Calculated properties

Formula  Symmetry  System  Functional  Remark  Bulk modulus B0 [GPa]  measured
SnSiO4  P-421m  -  DFT (PBE)  -  205  -
In3GaSe2S2  P3m1  -  PET-OMat-S+D3(BJ) (machine-learned potential)  -  29  -
TiWRu2  P4/mmm  -  MACE-MPA-0 (machine-learned potential)  -  279  -
Mg2SiCO6  R32  -  SevenNet-l3i5+D3(BJ) (machine-learned potential)  -  72  -
Ni2AuSn  P4/mmm  -  PET-OMat-S (machine-learned potential)  -  145  -
CsRbLiInCl6  F-43m  -  PET-MAD-S 1.6 (machine-learned potential)  -  25  -
L12 Pt3Fe  -  -  PET-OMat-S (machine-learned potential)  not the ground state  205  -
Li4NCl  R-3m  -  DFT (PBEsol)  -  42  -
InN  P63/mmc  -  DFT (PBE)  -  141  InN (wurtzite, P63mc): bulk modulus 140 GPa (X-ray)
HfTaC2  P4/mmm  using the TiTaC2 cell parameters  SevenNet-l3i5 (machine-learned potential)  -  418  -
In3ScO6  R32  -  MACE-MPA-0 (machine-learned potential)  -  157  -
spinel Mg2VO4  -  -  DFT-LDA  -  180  -
C3Si  P-4m2  -  DFT-LDA  -  301  -
CrFePt2  P4/mmm  -  PET-OMat-S (machine-learned potential)  -  165  -
Zr3C  R-3c  -  MACE-MPA-0 (machine-learned potential)  -  122  -
La4N2Te3  Pnnm  -  DFT (PBE)  -  51  -